We ran r²SCAN+rVV10 on a Zn atom (in C2H5Zn; bonded to C, and to 3 W of the surface) of reacted ZnEt2 (split into C2H5Zn (on W) and C2H5 (on W)) on clean W(110) (adsorbate coverage of 0.88 per nm²) (remark: other products may be lower) and found that its bond length Zn-C is 1.96 Å, its shortest bond length Zn-W (to the surface) is 2.71 Å, its longest bond length Zn-W (to the surface) is 2.80 Å and its height above the adsorbate-free surface's top heavy atom is 2.1 Å.
We ran r²SCAN+rVV10 on a Zn atom (bonded to 2 C, and to O of the surface) of intact adsorbed ZnEt2 on bare (100) face of MgO (adsorbate coverage of 0.71 per nm²) and found that its bond length Zn-C is 1.98 Å, its bond length Zn-O (to the surface) is 2.12 Å and its height above the adsorbate-free surface's top heavy atom is 2.2 Å.